Simulation summary

crystal & symmetry & case & method & remark & mean electron effective mass [electron masses] \\
\hline
trigonal tin carbide & P3m1 & - & PBE & - & 0.07 \\
trigonal ordered GaTe0.5Se0.5 & P3m1 & - & r2SCAN & - & 0.14 \\
orthorhombic zinc indium selenide & Aem2 & - & SCAN & - & 0.13 \\
LiBiSeTe & Pmn21 & +1% uniaxial strain along [001] & PBEsol & - & 0.29 \\
monoclinic La4Y2O9 & C2/m & (001) biaxial strain, ε = +1% & PBE & doubtful & 1.36 \\
orthorhombic Na4SeSO8 & F222 & - & r2SCAN & - & 0.64 \\
BeCd2HgSe4 & Pmm2 & - & GLLB-SC & - & 0.11 \\
CuAu-ordered GaAs0.5P0.5 & P-4m2 & - & PBEsol & - & 0.07 \\
HfNiSi & F-43m & - & PBEsol & - & 0.62 \\
orthorhombic Ga2AlN3 & Immm & +1% axial strain along [001] at fixed cross-section & PBEsol & doubtful & 0.28 \\
tetragonal ordered Hf0.5Zr0.5S2 & P-4m2 & - & GLLB-SC & - & 0.53 \\
tetragonal germanium oxide & - & (100) biaxial strain, ε = +1% & r2SCAN & - & 0.25 \\